DFT results

Within DFT-r2SCAN, Rb2Ra2SO2 in C2/m is found to have an atomic volume of 32.4 Å^3/atom. Within GFN1-xTB (tight binding), Ti2V3C4 in C2/m (at 8 GPa) is found to have an atomic volume of 9.4 Å^3/atom. Mg3Y2Zr in P4/mmm was studied in mBEEF, where its atomic volume equals 25.4 Å^3/atom. Within DFT-r2SCAN, intermetallic Mg3Au4Zn in P4/mmm is found to have an atomic volume of 17.0 Å^3/atom.